Computed values

DFT-r2SCAN predicts that Ba7I2F12 (space group P-3m1) has a volume of 23.8 Å³ per atom. DFT-r2SCAN predicts that Ho6MnBi2 (space group P-62m) has a shear modulus of 34 GPa and a Young's modulus of 85 GPa. DFT-HSE06 gives AsSe2 (space group C2) a calculated least direct gap of 1.30 eV. DFT-r2SCAN gives ScTi3C3N (space group P4/nmm) a volume of 10.4 Å³ per atom. DFT-r2SCAN gives the Ac3O4(10-11) surface (space group P-31m) (remark: may be polar) a surface energy of 0.76 J/m². DFT-r2SCAN predicts that Be2BPN4 (space group I-4) has a shear modulus of 240 GPa and a Young's modulus of 558 GPa. DFT-r2SCAN gives the Sr2Sc5In3O2(001) surface (space group I4/mmm) a work function of 2.13 eV. DFT-r2SCAN gives Sr3LaTa3O11(O2) (space group P1) a bulk modulus of 136 GPa.